{"formula": "GeV2O4", "sg": "Fd-3m, No. 227", "case": "temperature: 300", "xc": "Boltzmann equation in PET-OMat, on a structure that the potential relaxed and DFT didn't", "wave-like tunneling fraction of κL at 300 K from the Boltzmann transport equation with a machine learning potential [%]": 2.05, "proportion of heat-carrying phonon scattering due to 4-phonon interactions at 300 K (Peierls-Boltzmann equation, machine-learning force field) [%]": 2.4, "thermal-conductivity-weighted median phonon mean free path at 300 K from the BTE with a machine-learning interatomic potential [nm]": 93.1, "lattice thermal conductivity along the a axis at 300 K from the Boltzmann transport equation with a machine learning interatomic potential [W/mK]": 32.70, "κph,b (300 K, MLIP + BTE) [W/mK]": 32.70, "κL along c at 300 K (MLIP-BTE) [W/mK]": 32.70}
{"formula": "NiMn(BO3)2", "sg": "R-3, No. 148", "case": "temperature: 300", "xc": "Boltzmann equation in r2SCAN+U", "remark": "without scattering by spins", "r2SCAN+U direction-averaged lattice thermal conductivity κL at 300 K [W/mK]": 24.5, "smallest principal value of the lattice thermal conductivity tensor at 300 K from the Boltzmann transport equation with r²SCAN+U [W/mK]": 19.22, "κL,max/κL,min at 300 K from the r²SCAN+U phonon BTE": 1.41}
{"formula": "Na4WO5", "sg": "P21/c", "xc": "HSE", "theoretical lowest direct bandgap [eV]": 5.16}
{"formula": "LiAgMgGeTe4", "sg": "I-4, No. 82", "case": "gap: HSE06, wavelength: 248, thickness: 500", "xc": "r2SCAN with independent particles and HSE06's gap", "variation of the optical absorption onset with polarisation [eV]": 0.05, "linear absorption coefficient at a wavelength of 248 nm [per μm]": 78.64, "photovoltaic efficiency limit for an absorber thickness of 500 nm [%]": 23.7, "ion-clamped dielectric constant within the independent-particle approximation (IPA)": 7.25}
{"formula": "SrTi2O5", "sg": "C2", "xc": "r²SCAN", "high-frequency dielectric constant ε∞": 5.44, "min. optical phonon freq. (Γ point) [cm-1]": 85, "frequency of the highest optical mode at the Γ point (LO–TO splitting included) [cm-1]": 831, "frequency of the softest polar mode [cm-1]": 85, "zero-frequency birefringence": 3.02}
{"formula": "KGa3Al2SnP6 (11-21)", "sg": "P3m1, No. 156", "xc": "r²SCAN", "remark": "may be polar", "surface energy γ [J/m^2]": 0.89}
{"formula": "LaInTe", "sg": "P4/nmm, No. 129", "xc": "r²SCAN", "intrinsic resistivity at 300 K [uOhm cm]": 63.7}
{"formula": "Tb3HfS6", "sg": "Pnnm, No. 58", "xc": "r2SCAN+rVV10", "incompressibility [GPa]": 94}
{"formula": "LiZr4Rh4Cu3Sn4", "sg": "P-43m, No. 215", "xc": "r2SCAN+rVV10", "formation energy from the elements [eV atom⁻¹]": -0.65}
{"formula": "AgSn2Sb3", "sg": "Cc", "case": "(021) surface", "xc": "r2SCAN+rVV10", "surface energy γ [J/m^2]": 0.54}
{"formula": "BeIn2S4", "sg": "Fd-3m, No. 227", "xc": "HSE", "theoretical lowest direct bandgap [eV]": 2.30, "ρ_calc [g/cm^3]": 4.42, "E_compound − E_competing phases [meV per atom]": 103}
{"formula": "CuScSe2", "sg": "P3m1, No. 156", "case": "temperature: 600, bands: hse06, doping: 21", "xc": "r2SCAN's bands fitted to HSE06's (with spin-orbit coupling)", "bandgap of the input band structure (HSE06 with spin-orbit coupling, negative if the bands overlap) [eV]": 1.45}
{"formula": "Sc4SiB4S (11-20)", "sg": "P-6m2, No. 187", "xc": "r²SCAN", "electron work function [eV]": 3.27}
{"formula": "Ba2InUS6", "sg": "P21/c, No. 14", "xc": "r²SCAN", "incompressibility [GPa]": 65}
{"formula": "Li3LaTi2Nb2O12 (110)", "sg": "Pn-3, No. 201", "xc": "r²SCAN", "surface energy γ [J/m^2]": 1.29}
{"formula": "ScIrTe", "sg": "F-43m", "xc": "r²SCAN", "ρ_calc [g/cm^3]": 9.69, "E_compound − E_competing phases [meV per atom]": 73, "atomization energy per atom [eV atom⁻¹]": 5.48, "N(EF) [per eV per atom]": 0.00}